First-principles data

We ran transition-state theory on ωB97M-V//r2SCAN+rVV10 on the reaction O-H* + RuCpEt(CO)2 → O-Ru(C5H5)(CO)2* + C2H6 (RuCpEt(CO)2 = dicarbonyl(cyclopentadienyl)(ethyl)ruthenium) at a full inhibitor layer of (dimethylamino)trimethylsilane (bound by SiMe3(NMe2) + H* → SiC3H9* + C2H7N; 0.7 per nm²) on methyl-terminated amorphous SiO2 with residual OH (2.8 Si-CH3 and 1.4 OH per nm²), a model of SiOCH (in-plane cell area 1.45 nm², pressure of the gas 10 Pa) (remark: not checked against measurements; a higher saddle may lie on the way; an unconfirmed saddle; one patch of a glass that a learned potential made; the slab may have a lower form; with estimated vibrations) and found that its log10 of the net rate per site in s⁻¹, ignoring competing reactions (150 °C) is -26.5, its log10 of the net rate per site in s⁻¹, ignoring competing reactions (250 °C) is -21.7 and its log10 of the net rate per site in s⁻¹, ignoring competing reactions (350 °C) is -18.4.